Computed values

| crystal | symmetry | system | method | remark | result |
|---|---|---|---|---|---|
| AlReV2 | P42/mmc | - | r2SCAN | - | optical reflectivity at a wavelength of 589 nm 57.64 %; n at 193 nm 1.143 |
| Ni3Pt2B2 | C2/m | - | PBEsol | - | optical reflectivity at a wavelength of 589 nm 59.50 %; n at 589 nm 2.528; Im(ñ) at 589 nm 3.538; n at 193 nm 1.927; Im(ñ) at 193 nm 1.678 |
| Bi2VAlO6 | P4/mmm | - | PBEsol | - | optical reflectivity at a wavelength of 589 nm 16.76 %; n at 589 nm 2.292; Im(ñ) at 589 nm 0.419; n at 193 nm 1.868; Im(ñ) at 193 nm 2.420 |
| VNbGe2 | P-6m2 | at 5 GPa | PBEsol | - | optical reflectivity at a wavelength of 589 nm 42.51 %; n at 589 nm 3.198; n at 193 nm 2.292; Im(ñ) at 193 nm 2.644 |
| AlCu5NiRu | Pmm2 | - | PBEsol | - | optical reflectivity at a wavelength of 589 nm 62.44 %; n at 589 nm 3.175; Im(ñ) at 589 nm 4.048; n at 193 nm 1.391; Im(ñ) at 193 nm 1.991 |
| Pb4Zr3O10 | I4/mmm | - | HSE06 | - | optical reflectivity at a wavelength of 589 nm 18.77 %; n at 589 nm 2.529; Im(ñ) at 589 nm 0.000; n at 193 nm 2.678; Im(ñ) at 193 nm 1.531 |
| Hf2PdNiSi4 | Pm | - | PBEsol | - | optical reflectivity at a wavelength of 589 nm 54.55 %; n at 589 nm 3.724; Im(ñ) at 589 nm 3.233; n at 193 nm 1.663; Im(ñ) at 193 nm 2.596 |
| TaCu3 | Pmmn | - | PBEsol | - | optical reflectivity at a wavelength of 589 nm 55.47 %; n at 589 nm 3.720; Im(ñ) at 589 nm 3.337; n at 193 nm 1.320 |
| Co2Al3 | I4/mmm | - | r2SCAN | - | optical reflectivity at a wavelength of 589 nm 46.05 %; n at 589 nm 3.620; Im(ñ) at 589 nm 2.345; n at 193 nm 1.446; Im(ñ) at 193 nm 2.681 |
| ordered Sn0.5Si0.5C3 | Amm2 | uniaxial strain ∥ [010]: -2% | r²SCAN+rVV10 | doubtful: the k-mesh, or the interpolation on it, may be too coarse | optical reflectivity at a wavelength of 589 nm 13.60 %; n at 589 nm 1.777; Im(ñ) at 589 nm 0.718 |
| ordered Zn0.75Hg0.25Se0.5Te0.5 | Amm2 | same cell size and shape as Cd3HgSe2Te2 | PBEsol | - | optical reflectivity at a wavelength of 589 nm 35.12 %; n at 589 nm 3.383; Im(ñ) at 589 nm 1.284; n at 193 nm 1.409; Im(ñ) at 193 nm 2.150 |
| Ag5Hf2 | I4/mmm | - | r2SCAN | - | optical reflectivity at a wavelength of 589 nm 60.05 %; n at 589 nm 2.508; Im(ñ) at 589 nm 3.579; n at 193 nm 1.119; Im(ñ) at 193 nm 1.622 |